Computed values

Interstitial Al in NiSi2 [Fm-3m] was studied in DFT (r2SCAN) (remark: not checked against measurements; the real crystal may never be dilute in its defects), where its formation energy relative to the most stable Al site in the extreme Ni-rich limit, where a native defect has zero formation energy equals 4.77 eV, its formation energy relative to the most stable Al site in the extreme Si-rich limit, where a native defect has zero formation energy equals 4.02 eV and its formation energy relative to the most stable Al site, at the midpoint of the chemical potential range equals 4.39 eV.

Al on Si's site in PtSi [Pnma] was studied in DFT-PBEsol (remark: not checked against measurements; the crystal distorts easily, so it may depend on the cell), where its formation energy relative to the most stable Al site in the extreme Pt-rich limit, where a native defect has zero formation energy equals 0.00 eV, its formation energy relative to the most stable Al site in the extreme Si-rich limit, where a native defect has zero formation energy equals 0.00 eV and its formation energy relative to the most stable Al site, at the midpoint of the chemical potential range equals 0.00 eV.

Within RPBE, Al substituting for Si in orthorhombic Si2 Zr1 [#63] (4c silicon site, first neighbor another silicon atom 2.39 Å away) (remark: not checked against measurements) is found to have a formation energy relative to the most stable Al site in the extreme Zr-rich limit, where a native defect has zero formation energy of 0.28 eV, a formation energy relative to the most stable Al site in the extreme Si-rich limit, where a native defect has zero formation energy of 0.48 eV and a formation energy relative to the most stable Al site, at the midpoint of the chemical potential range of 0.28 eV.

Al substituting for Mo in cubic Mo3 Si1 [#223] was studied in DFT-PBEsol (remark: not checked against measurements), where its formation energy relative to the most stable Al site in the extreme Mo-rich limit, where a native defect has zero formation energy equals 3.08 eV, its formation energy relative to the most stable Al site in the extreme Si-rich limit, where a native defect has zero formation energy equals 0.00 eV and its formation energy relative to the most stable Al site, at the midpoint of the chemical potential range equals 1.22 eV.